Computed values

When dipotassium disulfide (KS) (P-6m2, no. 187) is calculated with EV93, the calculated Eg^dir is 2.248 eV.
Measurements on unstrained AgAlS2 (chalcopyrite, I-42d) find a band gap of 3.13 eV. When chalcopyrite silver aluminium sulfide (I-42d, no. 122) (+2% [001] uniaxial strain) is calculated with DD-PBE0, the calculated Eg^dir is 3.373 eV.
We ran HSE06 on In4AlPAs4 (Imm2, no. 44) and found that its calculated Eg^dir is 0.940 eV.
When Ca3Zn3BiP2H3 (R3, no. 146) is calculated with DD-RSH-CAM, the calculated Eg^dir is 2.570 eV.
We ran PBEsol on Ba2CdO3 (Immm, no. 71) (fixed Sr2CdO3 cell) and found that its calculated Eg^dir is 2.281 eV.
When Au2Ga2S3Se (C2, no. 5) (fixed Ag2Ga2S3Se cell) is calculated with HISS, the calculated Eg^dir is 2.052 eV.
We ran LAK on In2Al2AsP3 (P3m1, no. 156) and found that its calculated Eg^dir is 1.698 eV.
When In3BN3P (P3m1, no. 156) (under biaxial strain of -1% in the (11-20) plane) is calculated with HSE06, the calculated Eg^dir is 0.188 eV, the strain energy per atom is 2.967 meV/atom and the half-trace of the in-plane stress tensor (compression negative) is -3.166 GPa.
When FrKI2 (R-3m, no. 166) ((0001) biaxial strain, ε∥ = +3%, ε⊥ = 0) is calculated with PBEsol, the calculated Eg^dir is 3.467 eV.
We ran HSE06 on YIn2GaN4 (Pm, no. 6) and found that its calculated Eg^dir is 1.761 eV.
When CsRbK2Cd4As4 (C2/m, no. 12) (-1.2% [001] uniaxial strain) is calculated with LC-ωPBE, the calculated Eg^dir is 5.272 eV.
We ran HSE06 on Ru3As7P5 (P1, no. 1) (+3% [010] uniaxial strain, lateral dimensions fixed) and found that its calculated Eg^dir is 1.766 eV.
We ran HSE06 on GaAlPAs (R3m, no. 160) and found that its calculated Eg^dir is 2.124 eV.
We ran SOGGA11-X on CaSbO2Cl (P2_1/m, no. 11) and found that its calculated Eg^dir is 6.605 eV.
When HgBe3S2Se2 (Pmm2, no. 25) (under biaxial strain of -0.8% in the (001) plane) is calculated with GW (G0W0 from PBE), the calculated Eg^dir is 2.454 eV.
We ran evGW@r²SCAN on In5P3AsSb (Cm, no. 8) (under biaxial strain of +2.25% in the (001) plane) and found that its calculated Eg^dir is 0.456 eV.